Computed values

formula, case, theory, remark, result
the gas-phase dissociative electron attachment e⁻ + Co(CF3)(CO)3 → Co(CO)3 + CF3⁻, -, PBE0-D3(BJ)//ωB97X-D3(BJ), not checked against measurements; the double hybrid and the other functionals disagree; a ground state's spin is unsure, thermochemical threshold energy at 0 K 0.30 eV
a-In-Zn-O (cation ratio In:Zn = 1:2), "O atom (bonded to 1 In and 3 Zn at 1.97 to 2.05 Å), melt-quench model no. 5, without defects", r2SCAN with semicore states, such values missed their lab check; a learned potential made the glass, quadrupole coupling C_Q of ¹⁷O -3.14 MHz
clean (001)-oriented C54 TiSi₂ surface, "Se atom (bonded to 2 H, and to Ti of the surface) of intact adsorbed H2Se, at a coverage of 0.64/nm²", r2SCAN ΔSCF on r2SCAN+rVV10 geometries, "not checked against measurements; the thin slab distorts; the surface is metastable, as it has a lower form; at best metastable, as a reacted form is lower", "core-level Se 3d5/2 binding-energy shift (relative to Se bonded to 2 H in gaseous H2Se, after adding the adsorbate-free surface's work function) -2.16 eV; initial-state part of the Se 3d5/2 shift (relative to Se bonded to 2 H in gaseous H2Se, after adding the adsorbate-free surface's work function) 1.13 eV; final-state (screening) part of the Se 3d5/2 shift (relative to Se bonded to 2 H in gaseous H2Se, after adding the adsorbate-free surface's work function) -3.29 eV"
the gas-phase protolysis Pt(MeCp)(CH3)3 + PH3 → Pt(CH3)3(PH2) + MeCpH, MeCpH: 1-methylcyclopentadiene, transition-state theory with Eckart tunneling on ωB97M-V//ωB97X-D3(BJ), this method missed its lab check on rates, "log10 of the reaction probability per collision (100 °C, high-pressure limit) -19.2; log10 of the reaction probability per collision (200 °C, high-pressure limit) -16.1; log10 of the reaction probability per collision (300 °C, high-pressure limit) -14.1; log10 of the reaction probability per collision (400 °C, high-pressure limit) -12.6"
short-circuited metal/insulator/metal stack of monoclinic P21/c Hf₀.₅Zr₀.₅O₂(001) with Ta-terminated TaN(111) contacts on both sides, "8 cation planes thick, ordered alloy, clamped to the polar phase's lattice, twofold axis a along the polar phase's long axis, rock-salt TaN strained to fit the film, abrupt single-domain model", r2SCAN+rVV10, not checked against measurements, out-of-plane electric field in the film (magnitude) 0.0 MV/cm
short-circuited Al(001)/PbZr₀.₅Ti₀.₅O₃(001)/Al(001) capacitor with a tetragonal P4mm film, "16 cation planes thick, ending in (Zr,Ti)O2 below and PbO above, ordered alloy, fcc Al strained to fit the film, abrupt single-domain model", PBEsol on r2SCAN+rVV10 geometries, "not checked against measurements; an electrode reconstructed; carriers spilled into the film in r2SCAN+rVV10, so barriers and fields reflect a pinned band edge, not the interface; such voltages were far off in lab checks, mostly with the wrong sign", "built-in voltage (top electron barrier minus bottom, at zero displacement field) 0.70 V"
wurtzite zinc oxide, "(N_{O}–Vac_{Zn}) defect complex, total magnetization (μB): 0 for q = +3, 1 for q = +2, metastable minimum for q = +2", HSE06, "it has rearranged away from the named sites; the same atoms are lower as another defect; one charge is never the lowest (negative U); such barriers missed their lab check, and real ones can be far lower", classical capture barrier from the configuration-coordinate curves (hole capture at charge +2) 0.00 eV
zinc interstitial near the heterointerface of an amorphous Al₂O₃ film on amorphous InGaZn₄O₇, "5.5 Å into the amorphous Al2O3 from interface 1, bonded to 4 O at charge +2, Fermi level at the VBM of amorphous InGaZn4O7, against hcp Zn", HISS, one site in one model; includes a wider rearrangement of the stack; the defect moves or rebonds away from this site; not converged with the cell's size; a hybrid's energy for a metal is a doubtful reference; not checked against measurements, formation energy (charge +2) -6.10 eV